Simulation summary

PBEsol predicts that ZnSnSeTe (R3m) has a ΔH_f of -0.29 eV per atom.

PET-OMat-S (machine-learned potential) predicts that NiCu2Al6 (No. 164) has an arithmetic mean of the Voigt and Reuss shear moduli of 39.58 GPa, a VRH Young's modulus of 104.4 GPa, a stiffness matrix element C11 of 149.6 GPa, a stiffness matrix element C12 of 70.72 GPa, a stiffness matrix element C13 of 68.21 GPa and a stiffness matrix element C33 of 154.4 GPa.

PBE+D3(BJ) gives ScSb3Se4Te2 (No. 160) a volume per atom of 27.1 Å³ per atom.

rev-vdW-DF2 gives Ge2NbAsTe5 (No. 156) a theoretical energy gap of 0.00 eV.